Relaxed structures from a DFT study of cleavage through a sheet of C on Si sites in the (001) plane of MoSi2 (I4/mmm); C11b structure, 2.44 C per nm² or 1 per 4 primitive cells of the plane, neutral cell, cut between atomic planes 1.33 Å apart, with Si outermost on both sides

They can include metastable forms, forms that only their symmetry keeps from distorting, and reference structures, such as a clean host or a free molecule. Many lattices were held, and may come from another functional. Learned potentials proposed many of the starting structures, and made any amorphous part.

A slab (1 C, 12 Mo and 23 Si atoms), relaxed in r2SCAN with the first 12 atoms held:
36
Lattice="6.4041 0 0 0 6.4041 0 0 0 22.9" pbc="T T F"
Si 1.602 1.601 10.159
Si 4.804 1.601 10.159
Si 1.602 4.803 10.159
Si 4.804 4.803 10.159
Mo 0.001 0 11.446
Mo 3.203 0 11.446
Mo 0.001 3.202 11.446
Mo 3.203 3.202 11.446
Si 1.602 1.601 12.734
Si 4.804 1.601 12.734
Si 1.602 4.803 12.734
Si 4.804 4.803 12.734
Si 3.203 3.202 6.347
Si 0.001 0 6.352
Si 3.203 0 6.36
Si 0.001 3.202 6.36
Mo 1.602 1.601 7.577
Mo 4.804 1.601 7.577
Mo 1.602 4.803 7.577
Mo 4.804 4.803 7.577
Si 0.001 0 8.842
Si 3.203 0 8.846
Si 0.001 3.202 8.846
Si 3.203 3.202 8.834
Si 3.203 3.202 13.901
Si 0.001 0 14.053
Si 3.203 0 14.065
Si 0.001 3.202 14.065
Mo 1.658 1.657 15.332
Mo 4.748 1.657 15.332
Mo 1.658 4.747 15.332
Mo 4.748 4.747 15.332
C 3.203 3.202 15.796
Si 0.001 0 16.547
Si 3.203 0 16.633
Si 0.001 3.202 16.633

A periodic cell of the crystal with a sheet of the guest (1 C, 12 Mo and 23 Si atoms), relaxed in r2SCAN with its height free:
36
Lattice="6.4041 0 0 0 6.4041 0 -1.601 -1.601 11.7091" pbc="T T T"
Si -0.03 -0.03 0.669
Si 3.231 -0.029 0.669
Si -0.029 3.231 0.669
Si 3.231 3.231 0.669
Mo 1.601 1.601 1.947
Mo 4.804 1.601 1.964
Mo 1.601 4.804 1.964
Mo 4.803 4.803 2.013
Si 0.003 0.003 3.245
Si 3.199 0.003 3.245
Si 0.003 3.199 3.245
Si 3.199 3.199 3.243
Si 1.601 1.601 4.575
Si 4.803 1.601 4.583
Si 1.601 4.803 4.583
Si 4.803 4.803 4.569
Mo 0.002 0.002 5.874
Mo 3.2 0.002 5.879
Mo 0.002 3.2 5.879
Mo 3.2 3.2 5.859
Si 1.599 1.599 7.156
Si 4.805 1.599 7.156
Si 1.599 4.805 7.156
Si 4.805 4.805 7.152
Si 3.203 3.203 8.447
Si -0.001 -0.001 8.485
Si 3.203 -0.001 8.49
Si -0.001 3.203 8.49
Mo 1.631 1.631 9.783
Mo 4.773 1.631 9.785
Mo 1.631 4.773 9.785
Mo 4.773 4.773 9.786
C 3.203 3.203 10.549
Si 0 0 11.056
Si 3.202 0 11.071
Si 0 3.202 11.071
